Calculated properties

Within r²SCAN, Mn2NiPt8 (space group C2/m) is found to have a magnetization M of 0.1 μB/atom.